Relaxed structures from a DFT study of these cases:
- bulk wurtzite AlN; stress-free
- bulk hcp Ru; stress-free
- a shorted capacitor of wurtzite AlN (0001) between Ru(0001) electrodes; 16 cation planes thick, hcp Ru strained to fit the film, abrupt single-domain model

They can include metastable forms, forms that only their symmetry keeps from distorting, and reference structures, such as a clean host or a free molecule. Many lattices were held, and may come from another functional. Learned potentials proposed many of the starting structures, and made any amorphous part.

A periodic stack of film and electrode (48 Al, 48 N and 24 Ru atoms), relaxed in r2SCAN+rVV10 with its third lattice vector free:
120
Lattice="0 5.3705 0 -4.651 2.6853 0 1.5228 -2.6756 52.9963" pbc="T T T"
N -4.568 2.62 1.884
N -1.465 2.622 1.883
N -3.006 5.298 1.884
Al -1.463 0.831 2.472
Al -3.014 3.512 2.472
Al -4.56 6.197 2.465
N -1.458 0.83 4.366
N -3.009 3.514 4.366
N 0.093 3.514 4.362
Al 0.092 -0.066 4.952
Al -1.457 2.62 4.952
Al -3.008 5.305 4.952
N 0.096 -0.065 6.847
N -1.454 2.621 6.847
N -3.005 5.306 6.847
Al -1.454 0.831 7.435
Al -3.004 3.516 7.435
Al 0.096 3.516 7.435
N -1.452 0.833 9.33
N -3.002 3.518 9.33
N 0.099 3.518 9.33
Al 0.099 -0.062 9.918
Al -1.451 2.623 9.918
Al -3.002 5.308 9.918
N 0.1 -0.06 11.814
N -1.45 2.625 11.814
N -3.001 5.311 11.814
Al -1.45 0.836 12.403
Al -3.001 3.521 12.402
Al 0.1 3.521 12.402
N -1.449 0.838 14.299
N -2.999 3.523 14.299
N 0.102 3.523 14.299
Al 0.102 -0.057 14.888
Al -1.448 2.628 14.888
Al -2.999 5.314 14.889
N 0.102 -0.056 16.785
N -1.448 2.629 16.785
N -2.998 5.314 16.785
Al -1.448 0.839 17.375
Al -2.998 3.524 17.375
Al 0.102 3.524 17.375
N -1.448 0.84 19.272
N -2.998 3.525 19.271
N 0.103 3.525 19.271
Al 0.103 -0.055 19.861
Al -1.447 2.63 19.861
Al -2.998 5.315 19.861
N 0.102 -0.057 21.756
N -1.449 2.628 21.756
N -2.999 5.314 21.756
Al -1.449 0.838 22.345
Al -2.999 3.523 22.344
Al 0.101 3.523 22.344
N -1.449 0.836 24.238
N -3 3.522 24.238
N 0.101 3.522 24.238
Al 0.101 -0.059 24.825
Al -1.449 2.626 24.825
Al -3 5.312 24.826
N 0.1 -0.062 26.719
N -1.451 2.623 26.719
N -3.001 5.309 26.719
Al -1.451 0.833 27.306
Al -3.001 3.518 27.306
Al 0.099 3.518 27.306
N -1.453 0.83 29.2
N -3.003 3.516 29.2
N 0.098 3.515 29.199
Al 0.098 -0.065 29.786
Al -1.453 2.621 29.786
Al -3.003 5.306 29.787
N 0.096 -0.068 31.68
N -1.454 2.618 31.68
N -3.005 5.303 31.682
Al -1.454 0.827 32.268
Al -3.005 3.512 32.267
Al 0.095 3.513 32.269
N -1.455 0.824 34.162
N -3.005 3.509 34.162
N 0.092 3.511 34.166
Al -3.008 5.3 34.749
Al 0.096 -0.068 34.753
Al -1.458 2.612 34.754
N -3.012 5.3 36.643
N 0.098 -0.067 36.655
N -1.461 2.606 36.655
Al -1.461 0.804 37.281
Al -2.994 3.519 37.284
Al 0.08 3.514 37.276
Ru 0.7 0.458 39.781
Ru -1.626 1.795 39.78
Ru 0.68 3.135 39.8
Ru -1.629 4.499 39.76
Ru -0.087 -0.9 41.869
Ru -2.387 0.464 41.86
Ru -0.079 1.8 41.874
Ru -2.422 3.154 41.871
Ru 0.691 0.454 43.984
Ru -1.631 1.81 43.982
Ru 0.709 3.142 43.986
Ru -1.631 4.485 43.984
Ru -0.085 -0.88 46.159
Ru -2.402 0.463 46.158
Ru -0.08 1.801 46.157
Ru -2.402 3.152 46.159
Ru 0.683 0.448 48.289
Ru -1.637 1.828 48.291
Ru 0.719 3.145 48.29
Ru -1.632 4.488 48.303
Ru -0.072 -1.005 50.343
Ru -2.279 0.513 50.343
Ru -0.079 1.823 50.306
Ru -2.514 3.208 50.359
N -1.506 0.827 52.402
N -3.027 3.516 52.445
N 0.049 3.536 52.404
Al 0.057 -0.054 52.981
Al -1.49 2.623 52.98
Al -3.049 5.31 52.983
